DFT results

formula, method, remark, result
"film of V2AlC(0001) [P6_3/mmc] on Ca2SiO4(100) [Pnma], fit 2", r²SCAN+rVV10 with HSE06 band edges, this method failed a lab check: a barrier's change between two metals on one substrate, n-type Schottky barrier 1.36 eV; p-type Schottky barrier 4.57 eV
CaS(100) [Fm-3m] covered by Ag2SiS3(001) [P2_1/c], r²SCAN+rVV10, -, work of separation (WoS) 0.612 J/m^2; shortest nearest-neighbour distance across the interface 2.47 Å; interface dipole Δ 1.36 eV
YPO4(110) [I4_1/amd] covered by TiN(100) [Fm-3m], r²SCAN+rVV10, -, shortest nearest-neighbour distance across the interface 2.21 Å; interface dipole Δ -0.462 eV
AlP(100) [F-43m]/La2Sn2O7(100) [Fd-3m] heterostructure, r²SCAN+rVV10 with HSE06 band edges, -, VBO (film relative to the substrate) 2.71 eV; CBO (film relative to the substrate) 0.536 eV